DFT results

| Compound | Space group | System | Method | Remark | Result |
|---|---|---|---|---|---|
| Ag at the Σ7 (321)[-111] symmetric tilt grain boundary in fcc Ir | - | 1.21 solute atoms per nm² | DFT (PBEsol) | the same calculation in r2SCAN missed its lab check | segregation energy from its most stable site in bulk Ir (negative if bound) (most stable site) -0.40 eV |
| gas-phase dissociative ionization e⁻ + Si(NMe2)4 → Si(NMe2)3 + NMe2⁺ (rearranged) + 2 e⁻ | - | - | B2GP-PLYP-D3(BJ)//ωB97X-D3(BJ) | not checked against measurements | thermochemical threshold energy at 0 K 9.93 eV |
| amorphous In-Ga-Zn oxide (In:Ga:Zn = 5:1:6) | - | H atom (neighbours Zn at 1.73 Å (which has 3 O), In at 1.81 Å (5 O); nearest O at 2.57 and 2.67 Å) at an O vacancy holding one H (charge -1; as H on metal; the missing O was bonded to 2 In and 2 Zn; nearest metals Zn at 2.0 Å, In at 2.0 Å, Zn at 2.2 Å, In at 2.4 Å and Zn at 3.1 Å) | HSE06 on r2SCAN geometries | such values missed their lab check, which had only other elements; a learned potential made the glass; it may ionize in a larger cell; metals trap two of the electrons, and in HSE06 such forms are almost never as stable as charge +1 | quadrupole coupling C_Q of ²H 0.067 MHz; field-gradient asymmetry η 0.32 |
| reaction 1/2 [Al(N(CH3)2)3]2(g) + 1/4 [CuCl]4(g) → Cu(s) + Al(N(CH3)2)2Cl(g) + CH3NCH2(g) + 1/2 H2(g) | - | - | ωB97M-V with measured sublimation enthalpies | this method missed its lab check | reaction enthalpy at 298 K 1.32 eV |
| cubic gallium(III) phosphide | - | Pt(i) | r2SCAN meta-GGA | - | distance from the Pt atom to its nearest neighbour, P (charge +2) 2.33 Å; distance from the Pt atom to its nearest neighbour, P (charge +1) 2.32 Å; distance from the Pt atom to its nearest neighbour, P (charge 0) 2.35 Å |
| 2H-tungsten(IV) selenide | P63/mmc, no. 194 | Cl(Se)–H(i) pair, 2H polytype, at the measured lattice, charge -1, Cs symmetry, local vibrational mode: the 2nd highest of 3 | r2SCAN meta-GGA | - | isotope shift of the harmonic wavenumber (D in place of the defect's H) -371.2 cm-1; harmonic H/D wavenumber ratio (D in place of the defect's H) 1.408 |
| cubic HfN (hafnium mononitride) | Fm-3m, no. 225 | vacancy-mediated migration of Sc, substitutional on the Hf site, paired with V_Hf | optB86b-vdW on r2SCAN geometries | the same calculation in r2SCAN missed its lab check | activation energy of diffusion at a fixed vacancy concentration 4.70 eV |
| bare tetragonal SrTiO3(001), SrO-ended | - | ordered monolayer of the carboxylic acid C13H26O2 (R-COOH → RCOO* + H*, R = dodecyl, H* on a surface anion), packing density 4.95 molecules/nm², 3 per supercell | BEEF-vdW on rev-vdW-DF2 geometries | this kind of calculation missed its lab check; such changes were mostly too negative; includes a rearrangement of the surface | change in work function on coating (the step in the vacuum level, with no band bending) 2.14 eV |
| amorphous In-Ga-Zn oxide (In:Ga:Zn = 3:2:1) | - | O atom (bonded to 3 In and 1 Ga; 2.46 Å from the defect) at an O vacancy with one H 2.8 Å away (charge -1; as H on metal; the missing O was bonded to 4 In; the metals nearest to the vacant site are In at 1.7 Å, In at 2.0 Å, In at 2.2 Å, In at 2.4 Å and Ga at 3.4 Å) | r2SCAN meta-GGA | such values missed their lab check; a learned potential made the glass; it may ionize in a larger cell; metals trap two of the electrons, and in HSE06 such forms are almost never as stable as charge +1; the sign means little, as η is near 1 | quadrupole coupling C_Q of ¹⁷O 2.32 MHz; field-gradient asymmetry η 0.97 |
| corundum (aluminium oxide) | - | C(O)–Ca(Al) pair, most stable geometry for each charge state | r2SCAN meta-GGA | not checked against measurements | relaxation volume (charge -1, Fermi level at the valence band top) 17.7 Å³; relaxation volume (charge -1, Fermi level at the conduction band bottom) 9.8 Å³ |
| antiferroelectric lead zirconium oxide | - | N(i) | r2SCAN meta-GGA | a lower state may be missing; the spin is unsure | unpaired electrons (charge +5) 0.0; unpaired electrons (charge +3) 0.0; unpaired electrons (charge 0) 1; unpaired electrons (charge -1) 0.0; local moment on the N atom (charge 0, in its PAW sphere) 0.42 μB |
| gas-phase protolysis Rh(acac)(cod) + HN(CH3)2 → Rh(N(CH3)2)(cod) + Hacac | - | Hacac: acetylacetone (enol), acac: acetylacetonate, cod: 1,5-cyclooctadiene | PW6B95-D3(BJ)//ωB97X-D3(BJ) | the same calculation in ωB97M-V missed its lab check on transition metals' reaction enthalpies | reaction enthalpy at 298 K 153.2 kJ/mol |
| C in place of O near the interface of amorphous SiO2 atop amorphous InGaZnO4 in model 2 | - | depth in a-InGaZnO4 = 3.4 Å, relative to interface 2 | HISS | one site in one model; a metastable level in HSE06; includes a wider rearrangement of the stack; the same calculation in HSE06 missed its lab check | transition level above valence band of amorphous InGaZnO4 (+3/+2) 2.55 eV |
| amorphous In-Ga-Zn-O (In:Ga:Zn = 1:2:1) | - | O atom (bonded to 2 Ga and 1 Zn; 3.72 Å from the defect) at an O vacancy with two H 2.2 and 4.7 Å away (charge +2; as one H on metal and a hydroxyl; the missing O was bonded to 2 In, 1 Ga and 1 Zn; the metals nearest to the vacant site are Zn at 2.0 Å, Ga at 2.1 Å, In at 2.5 Å, In at 2.9 Å and Ga at 3.2 Å) | LAK on r2SCAN geometries | such values missed their lab check; a learned potential made the glass | quadrupole coupling C_Q of ¹⁷O 5.09 MHz |
| α-cristobalite SiO2(101) with a single-silanol density of 4.9 nm⁻² | - | band of the torsion of OH bonded to Ge (mixed with the Ge-O stretch of OH bonded to Ge; the higher in wavenumber of 2 such; one mode per cell) at the reacting site after the step Ge-O-H* + Hf(NMe2)4 → Ge-O-Hf(NMe2)3* + HNMe2 (earlier: GeCl4 binds at O-H and loses Cl as HCl, then H2O replaces the grafted group's Cl with OH, releasing HCl (three times)), slab model with a cell area of 1.6 nm² | r2SCAN+rVV10 | not checked against measurements; the product may have lower forms | infrared intensity (per cell, field normal to the surface) 1.0 km/mol |
| hexagonal TiB2 (titanium diboride) | P6/mmm, no. 191 | Y(Ti) | optB86b-vdW on r2SCAN geometries | not checked against measurements; may not be converged with the cell's size | solution energy (against bulk Y and bulk Ti) 2.68 eV |